Crystal  Functional  Remark  Result
a-Se₀.₄₆₈As₀.₂₇Ge₀.₁₈Te₀.₀₈₂  r2SCAN+D3  a learned potential made the glass  formation energy -0.0643 eV/atom
melt-quenched amorphous HfZrOxNy (Hf:Zr = 80:20, O:N = 59:41)  r2SCAN  a learned potential made the glass  static dielectric constant 25.0
amorphous hafnium yttrium oxynitride (Hf₀.₆₈Y₀.₃₂O₀.₈₀₈N₀.₆₈₈)  r2SCAN with HSE06's shift  a learned potential made the glass  calculated Tauc gap 3.24 eV; refractive index at 633 nm 2.396
a-Hf₀.₆₂Zr₀.₃₃La₀.₀₅O₁.₉₈  r2SCAN+rVV10  a learned potential made the glass  density 8.053 g/cm³; Young's modulus 140 GPa; mean coordination of the cations 6.53; mean bond length 2.141 Å; formation energy -3.71 eV/atom
a-Si₀.₅Na₀.₂₃P₀.₂₁Ba₀.₀₆O₁.₇  r2SCAN+rVV10  a learned potential made the glass  density 2.600 g/cm³; Young's modulus 44.2 GPa; mean coordination of the cations 4.40; mean bond length 1.915 Å; formation energy -2.77 eV/atom
a-Ga₀.₆₉Sn₀.₃₁O₁.₆₆  r2SCAN with HSE06's shift  a learned potential made the glass  refractive index at 633 nm 1.960
amorphous silicon lanthanum titanium oxynitride (Si₀.₆₉La₀.₂₅Ti₀.₀₆O₀.₉₃₈N₀.₆₂₅)  a learned potential  -  density 3.877 g/cm³; number density 74.10 atoms/nm³; mean coordination of the cations 4.846
a-Sb₀.₃₆Se₀.₃₁As₀.₁₉Ge₀.₁₄  r2SCAN+rVV10  a learned potential made the glass  density 5.320 g/cm³; Young's modulus 27.9 GPa; mean coordination 2.89; mean bond length 2.622 Å; formation energy -0.0288 eV/atom
amorphous lanthanum yttrium strontium oxynitride (La₀.₅₄Y₀.₃₆Sr₀.₁O₀.₇₄N₀.₄₇₃)  r2SCAN with HSE06's shift  a learned potential made the glass  calculated Tauc gap 2.80 eV; refractive index at 633 nm 2.359
amorphous Sn45Zn26In18Hf11 oxide  r2SCAN with HSE06's shift  a learned potential made the glass  calculated Tauc gap 2.49 eV; refractive index at 633 nm 2.072
a-Zn₀.₆₅Al₀.₃₅O₁.₁₈  r2SCAN  a learned potential made the glass  static dielectric constant 9.80
a-Si₀.₈₈Ba₀.₀₆Ge₀.₀₆Ox  r2SCAN+rVV10  a learned potential made the glass  density 2.556 g/cm³; Young's modulus 61.1 GPa; mean coordination of the cations 4.17; mean bond length 1.757 Å; formation energy -2.92 eV/atom
a-Nb₀.₆₆Ta₀.₃₄Ox  r2SCAN+rVV10  a learned potential made the glass  mean coordination of the cations 5.55; mean bond length 1.954 Å; formation energy -2.90 eV/atom
a-SnZnOx (Sn:Zn = 74:26)  r2SCAN+rVV10  a learned potential made the glass  density 6.431 g/cm³; Young's modulus 127 GPa; mean coordination of the cations 5.54; mean bond length 2.057 Å; formation energy -1.72 eV/atom
a-Zn₀.₄₁In₀.₃₆Ga₀.₁₆Si₀.₀₇O₁.₃₃  r2SCAN  a learned potential made the glass  static dielectric constant 13.3
amorphous As30Ge11Te59  r2SCAN+rVV10  a learned potential made the glass  density 5.329 g/cm³; Young's modulus 19.0 GPa; mean coordination 2.57; mean bond length 2.639 Å; formation energy 0.0888 eV/atom
a-S₀.₅₈As₀.₂₁Ge₀.₂₁  r2SCAN with HSE06's shift  a learned potential made the glass  refractive index at 1550 nm 2.322
amorphous lanthanum aluminum strontium oxynitride (La₀.₅₃Al₀.₂₉Sr₀.₁₈O₁.₀₉₇N₀.₂₀₉)  r2SCAN  a learned potential made the glass  static dielectric constant 19.1
a-Zn₀.₆₆Hf₀.₂₅In₀.₀₉O₁.₂₉  r2SCAN+rVV10  a learned potential made the glass  density 7.020 g/cm³; Young's modulus 106 GPa; mean coordination of the cations 4.84; mean bond length 2.042 Å; formation energy -2.26 eV/atom
a-Se₀.₇₅Ge₀.₁₃S₀.₁₂  r2SCAN+rVV10  a learned potential made the glass  density 3.982 g/cm³; Young's modulus 12.4 GPa; mean coordination 2.26; mean bond length 2.340 Å; formation energy -0.0341 eV/atom
amorphous silicon zirconium oxynitride (Si₀.₈₉Zr₀.₁₁O₀.₃₃₂N₁.₁₁₂)  r2SCAN  a learned potential made the glass  static dielectric constant 9.56
amorphous Hf39Al21La20Ti20 oxide  r2SCAN with HSE06's shift  a learned potential made the glass  calculated Tauc gap 4.44 eV; refractive index at 633 nm 2.048
a-SiBNH (atomic ratio Si:B:N:H = 10:52:21:17, ρ = 1.729 g/cm³)  r2SCAN  a learned potential made the glass  static dielectric constant 7.17
a-Sn₀.₄₉Si₀.₃Zn₀.₁₅In₀.₀₆O₁.₈₂  r2SCAN  a learned potential made the glass  static dielectric constant 11.2
a-La₀.₆₃Si₀.₃₇O₁.₆₉  a learned potential  -  density 5.101 g/cm³; number density 66.03 atoms/nm³; mean coordination of the cations 6.075
a-Te₀.₇₈S₀.₁₁Se₀.₀₆As₀.₀₅  r2SCAN+rVV10  a learned potential made the glass  density 5.359 g/cm³; Young's modulus 17.8 GPa; mean coordination 2.30; mean bond length 2.731 Å; formation energy 0.110 eV/atom
a-Hf₀.₅Pb₀.₅O₁.₅  r2SCAN with HSE06's shift  a learned potential made the glass  calculated Tauc gap 3.16 eV; refractive index at 633 nm 2.277
a-Ga₀.₆Sn₀.₄O₁.₇  r2SCAN  a learned potential made the glass  static dielectric constant 13.7
a-Zr₀.₆₁Hf₀.₂₃Al₀.₁₆O₁.₉₂  r2SCAN+rVV10  a learned potential made the glass  density 6.202 g/cm³; Young's modulus 148 GPa; mean coordination of the cations 6.22; mean bond length 2.090 Å; formation energy -3.61 eV/atom
a-Si₀.₈₂La₀.₁Ta₀.₀₈Ox  HSE06  a learned potential made the glass  calculated gap with tail states 5.82 eV
amorphous silicon magnesium oxynitride (Si₀.₈₄Mg₀.₁₆O₁.₁₂N₀.₄₈)  r2SCAN with HSE06's shift  a learned potential made the glass  calculated Tauc gap 5.52 eV; refractive index at 633 nm 1.668
amorphous silicon magnesium oxynitride (Si₀.₈₄Mg₀.₁₆O₀.₇₅₄N₀.₇₂₄)  r2SCAN with HSE06's shift  a learned potential made the glass  calculated Tauc gap 5.17 eV; refractive index at 633 nm 1.769